Simulation summary

PrPd3O4 in Pm-3n by r²SCAN -> E_form -1.51 eV/atom
Nb2Al in P42/mnm by r²SCAN -> E_form -0.35 eV/atom
V32C15O in C2, no spin by r²SCAN -> E_form -0.62 eV/atom
CaSc2S4 in Pnma, #62 by r²SCAN+rVV10 -> E_form -2.30 eV/atom